With r2SCAN+rVV10, we obtain for Fm-3m Al(111) on P63/mmc Ru(0001) a work of separation W$_{sep}$ of 4.42 J/m², a minimum distance across the interface d$_{min}$ of 2.42 Å and a ΔΦ (film relative to the substrate) of -1.03 eV.
Calculations on P6/mmm ScB2(11-20) on P63mc GaN(11-20) with r2SCAN+rVV10 (remark: this method failed a lab check: work of separation) yield a work of separation W$_{sep}$ of 2.94 J/m².
Calculations on NbC(100) (Fm-3m) grown on NbP(101) (I4$_{1}$md), fit 3 with r2SCAN+rVV10 yield a work of separation W$_{sep}$ of 2.17 J/m², a minimum distance across the interface d$_{min}$ of 1.98 Å and a ΔΦ (film relative to the substrate) of -0.817 eV.
Calculations on Cmcm CrB(010) on Pm-3m FeCo(110) with r2SCAN+rVV10 yield a work of separation W$_{sep}$ of 5.45 J/m², a minimum distance across the interface d$_{min}$ of 2.03 Å and a ΔΦ (film relative to the substrate) of 0.0270 eV.
Calculations on P6/mmm LaZn5(11-21) on P63/mmc BaAgSb(10-10) with r2SCAN+rVV10 (remark: this method failed a lab check: work of separation) yield a work of separation W$_{sep}$ of 1.10 J/m².
Calculations on LiF(100) (Fm-3m) grown on SrSe(100) (Fm-3m) with r2SCAN+rVV10 yield a work of separation W$_{sep}$ of 0.335 J/m², a minimum distance across the interface d$_{min}$ of 2.78 Å and a dipole-induced potential shift at the interface of -0.641 eV.
Calculations on Fm-3m VN(100) on P4mm BaTiO3(100) with r2SCAN+rVV10 (remark: this method failed a lab check: work of separation) yield a work of separation W$_{sep}$ of 2.69 J/m².
Calculations on P-3m1 MgI2(0001) on R-3 Zn2SiO4(11-20) with r2SCAN+rVV10 yield a work of separation W$_{sep}$ of 0.208 J/m², a minimum distance across the interface d$_{min}$ of 2.98 Å and a dipole-induced potential shift at the interface of -0.416 eV.
Calculations on Li$_{3}$N(10-10) (P6/mmm) grown on Mg$_{3}$BN$_{3}$(10-10) (P6$_{3}$/mmc) with r2SCAN+rVV10 yield a work of separation W$_{sep}$ of 1.16 J/m², a minimum distance across the interface d$_{min}$ of 1.96 Å and a dipole-induced potential shift at the interface of -0.291 eV.
With r2SCAN+rVV10, we obtain for KCl(110) (Fm-3m) grown on GeSe(001) (Pnma) a work of separation W$_{sep}$ of 0.179 J/m², a minimum distance across the interface d$_{min}$ of 2.85 Å and a dipole-induced potential shift at the interface of -0.738 eV.
Calculations on Si(110) (Fd-3m) grown on LaAlO$_{3}$(110) (Pm-3m), fit 2 with r2SCAN+rVV10 yield a work of separation W$_{sep}$ of 1.70 J/m², a minimum distance across the interface d$_{min}$ of 1.70 Å and a dipole-induced potential shift at the interface of 2.29 eV.
Calculations on NaMgF$_{3}$(001) (Pnma) grown on YScO$_{3}$(100) (Pnma) with r2SCAN+rVV10 yield a work of separation W$_{sep}$ of 2.22 J/m², a minimum distance across the interface d$_{min}$ of 1.97 Å and a dipole-induced potential shift at the interface of -0.604 eV.
Calculations on Fe(110) on top of MgGa$_{2}$O$_{4}$(001) (spinel structure) with r2SCAN+rVV10 (remark: this method failed a lab check: a work of adhesion's change between two substrates) yield a work of separation W$_{sep}$ of 1.25 J/m², a min(W$_{sep}$, 2γ_metal) of 1.25 J/m² and an angle of contact of 124 degrees.
With r2SCAN+rVV10, we obtain for Au(001) on top of YOF(0001) (rhombohedral oxyfluoride structure) (remark: this method failed a lab check: a work of adhesion's change between two substrates) a work of separation W$_{sep}$ of 0.460 J/m², a min(W$_{sep}$, 2γ_metal) of 0.464 J/m² and an angle of contact of 132 degrees.
Calculations on Pm-3m SrZrO3(100) on R-3m NiCl2(0001) with r2SCAN+rVV10 yield a work of separation W$_{sep}$ of 0.385 J/m², a minimum distance across the interface d$_{min}$ of 2.97 Å and a dipole-induced potential shift at the interface of 0.0286 eV.
Calculations on Fm-3m Pt(111) on R-3m NaTlO2(10-14) with r2SCAN+rVV10 (remark: this method failed a lab check: work of separation) yield a work of separation W$_{sep}$ of 1.34 J/m².
Calculations on Co$_{2}$MnSi(110) (Fm-3m) grown on Sr$_{2}$Ta$_{2}$O$_{7}$(010) (Cmcm) with r2SCAN+rVV10 (remark: this method failed a lab check: work of separation) yield a work of separation W$_{sep}$ of 0.841 J/m².
Calculations on Re(0001) on S-ended Ti2SC(0001) (211 MAX structure) with r2SCAN+rVV10 yield a work of separation W$_{sep}$ of 2.67 J/m², a min(W$_{sep}$, 2γ_metal) of 2.67 J/m², an angle of contact of 99.7 degrees and an equilibrium interface separation d$_{eq}$ of 1.75 Å.
Calculations on Ti$_{2}$O(01-11) (P-3m1) grown on SrTiO$_{3}$(110) (Pm-3m) with r2SCAN+rVV10 (remark: this method failed a lab check: work of separation) yield a work of separation W$_{sep}$ of 2.02 J/m².
With r2SCAN+rVV10, we obtain for P63/mmc Zr(10-10) on Pnnm NiSb2(010) a work of separation W$_{sep}$ of 3.52 J/m², a minimum distance across the interface d$_{min}$ of 2.74 Å and a ΔΦ (film relative to the substrate) of -0.829 eV.
Calculations on RhSi(100) (P2$_{1}$3) grown on SnO$_{2}$(100) (P4$_{2}$/mnm), fit 3 with r2SCAN+rVV10 (remark: this method failed a lab check: work of separation) yield a work of separation W$_{sep}$ of 1.65 J/m².
With r2SCAN+rVV10, we obtain for CaZrO$_{3}$(010) (Pnma) grown on LaSF(001) (P4/nmm) a work of separation W$_{sep}$ of 1.26 J/m², a minimum distance across the interface d$_{min}$ of 2.41 Å and a dipole-induced potential shift at the interface of -1.39 eV.
With r2SCAN+rVV10, we obtain for Li(100) (Im-3m) grown on Dy(10-10) (P6$_{3}$/mmc) a work of separation W$_{sep}$ of 1.30 J/m², a minimum distance across the interface d$_{min}$ of 3.10 Å and a ΔΦ (film relative to the substrate) of -0.423 eV.
Calculations on P41212 SiO2(101) on I41/amd LuPO4(110) with r2SCAN+rVV10 yield a work of separation W$_{sep}$ of 2.01 J/m², a minimum distance across the interface d$_{min}$ of 1.69 Å and a dipole-induced potential shift at the interface of 1.94 eV.
Calculations on NbN(10-10) (P-6m2) grown on NdAlO$_{3}$(11-20) (R-3c) with r2SCAN+rVV10 (remark: this method failed a lab check: work of separation) yield a work of separation W$_{sep}$ of 1.14 J/m².
Calculations on ZnS(100) (F-43m) grown on CaGeN$_{2}$(001) (I-42d) with r2SCAN+rVV10 yield a work of separation W$_{sep}$ of 2.70 J/m², a minimum distance across the interface d$_{min}$ of 1.97 Å and a dipole-induced potential shift at the interface of 3.06 eV.
With r2SCAN+rVV10, we obtain for La$_{2}$O$_{3}$(0001) (P-3m1) grown on La$_{2}$O$_{2}$Se(0001) (P-3m1) a work of separation W$_{sep}$ of 2.19 J/m², a minimum distance across the interface d$_{min}$ of 2.38 Å and a dipole-induced potential shift at the interface of -0.311 eV.
Calculations on Fm-3m ThO2(111) on P3121 BaZnO2(10-10) with r2SCAN+rVV10 yield a work of separation W$_{sep}$ of 1.00 J/m², a minimum distance across the interface d$_{min}$ of 1.95 Å and a dipole-induced potential shift at the interface of -0.104 eV.
With r2SCAN+rVV10, we obtain for F-43m InAs(100) on Pnma MoO3(100) a work of separation W$_{sep}$ of 0.323 J/m², a minimum distance across the interface d$_{min}$ of 2.39 Å and a dipole-induced potential shift at the interface of -1.85 eV.
With r2SCAN+rVV10, we obtain for P63/mmc Hf(10-10) on R-3m MgCN2(01-12) (remark: this method failed a lab check: work of separation) a work of separation W$_{sep}$ of 1.66 J/m².
With r2SCAN+rVV10, we obtain for Hf(10-11) (P6$_{3}$/mmc) grown on PtGe(001) (Pnma) a work of separation W$_{sep}$ of 3.92 J/m², a minimum distance across the interface d$_{min}$ of 2.61 Å and a ΔΦ (film relative to the substrate) of -0.772 eV.
With r2SCAN+rVV10, we obtain for PbClF(001) (P4/nmm) grown on SnSe(010) (Cmcm) a work of separation W$_{sep}$ of 0.303 J/m², a minimum distance across the interface d$_{min}$ of 3.45 Å and a dipole-induced potential shift at the interface of -0.134 eV.